First-principles data

| compound | system | theory | remark | bond length O-Si [Å] | bond length O-Si (to the adsorbate) [Å] |
|---|---|---|---|---|---|
| a-SiO2 (4.1 OH/nm²) | surface O atom (bonded to Si, and to Si of the adsorbate; 0.4 Å below the adsorbate-free surface's top heavy atom) beside the adsorbed product of the step O-H* + Si(OEt)4 → O-Si(OEt)3* + EtOH, surface concentration Γ = 0.69 nm⁻² | r2SCAN+rVV10 | one small patch, and a learned potential made the glass; the surface is metastable, as it has a lower form; the product may have lower forms | 1.60 | 1.62 |